MgCu2 (Fd-3m); r²SCAN; density of states within about 0.4 eV of the Fermi energy: 0.365 states/eV per atom
Ga₆N₅P (No. 156); AM05; density of states within about 0.4 eV of the Fermi energy: 0.046 states/eV per atom
Fe₇Co (No. 229), platinum at the cobalt position (Pt_Co), 1 in 4; DFT-LDA; density of states within about 0.4 eV of the Fermi energy: 1.100 states/eV per atom; spin polarization P close to the Fermi level: 8.63 %; total magnetization of the cell: 65.22 Bohr magnetons; maximum local spin moment: 2.181 Bohr magnetons
PtSeS (No. 156), neutral interstitial oxygen (Oᵢ), 36-atom cell; r²SCAN+rVV10; density of states within about 0.4 eV of the Fermi energy: 0.112 states/eV per atom
Nb2CP (P63/mmc), Zr substituting for Nb, 1 in 16; GGA-PBEsol; density of states within about 0.4 eV of the Fermi energy: 0.322 states/eV per atom
CaMgHf2P4 (P4/mmm), neutral Ca interstitial, 32-atom cell; AM05; density of states within about 0.4 eV of the Fermi energy: 0.208 states/eV per atom
MgCu2-type ScNi₂, hafnium at the scandium position (Hf_Sc), 25% Hf; GGA-PBEsol (remark: doubtful: the average over energy may be far from the value at the Fermi level itself, and can even change the other way); density of states within about 0.4 eV of the Fermi energy: 0.753 states/eV per atom
NbW₃S₇Se (No. 156), neutral sulfur vacancy (V_S) (site 7 of 7), 36-atom cell; optB88-vdW (remark: doubtful: the average over energy may be far from the value at the Fermi level itself, and can even change the other way); density of states within about 0.4 eV of the Fermi energy: 0.197 states/eV per atom
ThCr2Si2-type BaPd2As2 (I4/mmm); GGA-PBE; density of states within about 0.4 eV of the Fermi energy: 0.514 states/eV per atom
B₄N₃As (No. 156), carbon at the nitrogen position (C_N) (site 2 of 3), 8.33% C; GFN1-xTB (tight binding); density of states within about 0.4 eV of the Fermi energy: 0.027 states/eV per atom
Sr₂LaIn (No. 225); r²SCAN+rVV10; density of states within about 0.4 eV of the Fermi energy: 1.435 states/eV per atom
TaPtSe₄ (No. 164), neutral platinum interstitial (Ptᵢ), 24-atom cell; DFT-LDA; density of states within about 0.4 eV of the Fermi energy: 0.416 states/eV per atom
GaBNSb (No. 160), silicon at the boron position (Si_B), 1 in 7; DFT-LDA; density of states within about 0.4 eV of the Fermi energy: 0.163 states/eV per atom
Zr₂CS MAX phase, neutral carbon antisite on the sulfur site (C_S), 32-atom cell; r²SCAN; density of states within about 0.4 eV of the Fermi energy: 0.243 states/eV per atom
CoPdNi (P3m1); r²SCAN; density of states within about 0.4 eV of the Fermi energy: 1.005 states/eV per atom; spin polarization P close to the Fermi level: -71.49 %; maximum local spin moment: 2.145 Bohr magnetons
HfMoN2 (P-6m2), neutral O interstitial, 36-atom cell; rVV10; density of states within about 0.4 eV of the Fermi energy: 0.452 states/eV per atom